Within r2SCAN, one impact of a neutral 75 eV Ar atom on surface-fluorinated monoclinic HfO$_{2}$(-111) (F areal density 18.3 nm⁻²) (along the normal, straight-in line passing 1.14 Å from F (z = +1.0 Å) and 1.30 Å from Hf (z = −0.5 Å), z from the top, slab at 0 K, when the projectile feels its largest force) (remark: not checked against measurements; one trajectory, not a mean) is found to have a PE vs. resting slab + distant projectile of 25.40 eV.